With r2SCAN+U, we obtain for Ba1 C2 Fe1 O6 (P-1) a hole mass along an axis tilted 3° from [1−10] of 3.2 m0 and a hole mass along an axis tilted 4° from [11−1] of 20 m0.

With r2SCAN, we obtain for HfTiRh (P4/nmm) an elastic stiffness C11 of 262 GPa, an elastic stiffness C12 of 111 GPa, an elastic stiffness C13 of 127 GPa, an elastic stiffness C33 of 223 GPa, an elastic stiffness C44 of 88.2 GPa and an elastic stiffness C66 of 70.8 GPa.

With r2SCAN, we obtain for MoIr2Zn intermetallic (P4/mmm) an unscreened intraband plasma energy of 6.90 eV, a minimum unscreened plasma energy over polarizations of 6.49 eV, an energy of the lowest-lying plasmon of 13.15 eV, a plasmonic FOM (−Re ε/Im ε) at 633 nm of 0.09, a solar absorptance α_s (opaque) of 35 % and a T_lum (film thickness 10 nm) of 13 %.

Calculations on the iron rhodium oxide FeRhO4 (P21/c) with r2SCAN+U yield a modulus of rigidity (G) of 86.4 GPa, a Young's modulus E of 226 GPa, a Poisson ratio of 0.31, a volumetric mass density of 6.00 g/cc, a modulus of hydrostatic compression of 188 GPa and a universal anisotropy factor A_U of 2.2.

Calculations on B1 F10 P1 Sr1 (P-62m) with r2SCAN yield a VB1–VB2 splitting of 0.00 eV.

Calculations on Th6Si2PTe3 (C2/m) with r2SCAN+rVV10 yield a cell volume per atom of 29.1 Å^3/atom.

With HSE06, we obtain for BaMg2FeH8 (P-3m1) a calculated band gap E_g of 3.52 eV.

Calculations on FeHC5O4 (C2/m) with r2SCAN yield an average Bader charge of Fe of 1.61 e, an average Bader charge of H of 0.11 e, an average Bader charge of C of 0.68 e and an average Bader charge of O of -1.27 e.

Calculations on As1 Ca1 O6 Sb1 (P-31c) with r2SCAN yield a ∂E_g/∂p of 47.1 meV/GPa, a calculated derivative of the band gap with respect to ln V of -5.06 eV, a calculated direct band gap deformation potential ∂E_g,dir/∂ln V of -5.31 eV and a modulus of hydrostatic compression of 107 GPa.

With r2SCAN+rVV10 shifted to the HSE06 gap, we obtain for LiTeO2Cl (P21/m) a direct absorption onset at α = 1 μm⁻¹ of 4.24 eV, a calculated absorption onset relative to the band gap of 0.37 eV, a direct absorption onset at α = 10 μm⁻¹ of 4.35 eV, a direct absorption coefficient at 589 nm of 0.00 per μm and a theoretical maximum power conversion efficiency of a 0.5 μm thick solar cell from direct absorption of 0.0 %.

Calculations on Ba3InAlSi2 (Imm2) with r2SCAN yield a R(450 nm) of 44 %, a R(550 nm) of 41 %, a R(633 nm) of 40 % and a R(650 nm) of 40 %.

With HSE06, we obtain for CaN2 (I4/mmm) a magnitude of the largest N magnetic moment within atomic spheres of 0.29 Bohr magnetons.